amorphous ZnSnO<sub>3</sub> network, reaction Sn-O + NH3 → Sn-NH2 + H-O of one molecule with one Sn-O bond, at a typical 2.06 Å Sn–O bond (attacked Sn with CN = 6 to O, leaving O bound to 2 Zn + 2 Sn, angles 91°, 98° and 104° to the bond), at the saddle point by r2SCAN+rVV10 (remark: a learned potential made the glass; other bonds change too; the attacked bond doesn't fully break) => distance of the departing oxygen atom from the attacked tin atom 2.19 Å, distance from the molecule-derived N to the attacked Sn site 2.65 Å, distance between the N of the molecule and the transferred H 1.50 Å, distance between the leaving O and the transferred H 1.04 Å